DFT results

KV3Te3 [P-1], ion: H, by: interstitial, charge: 0, directions: 1; r2SCAN+rVV10 (on a learned potential's structures, which DFT didn't relax again where its forces were small, with any size correction from that potential's own relaxations); interstitial hydrogen diffusion barrier (neutral supercell, easiest path): 0.76 eV